First-principles data

Formula, Case, Functional, Remark, Reaction energy (each species adsorbed separately) [eV]
Ir(100): cyclo[CCH2CH2CHCHCH2CH2CH]* → cyclo[CCCH2CH2CHCHCH2CH2]* + H*, -, RPBE//rev-vdW-DF2, not checked against measurements, -0.66
bond cleavage in H2O* yielding OH* and H* on the (111) facet of Rh after preadsorption of 1.9 C5H4Et per nm², slab area 1.57 × 10⁻¹⁴ cm² per cell, r2SCAN+rVV10//rev-vdW-DF2, not checked against measurements; the slab's lower magnetic state isn't used, -0.25
elementary step AlHF2* → AlHF* + F* at the Al/Ru-terminated (110) surface of RuAl, -, optB88-vdW//rev-vdW-DF2, this method puts whole depositions too far uphill, 0.53
AlH(N(CH3)2)(a) → Al(N(CH3)2)(a) + H(a) over Al-terminated Ni2Al3(10-11), -, RPBE//rev-vdW-DF2, this method puts whole depositions too far uphill, 0.10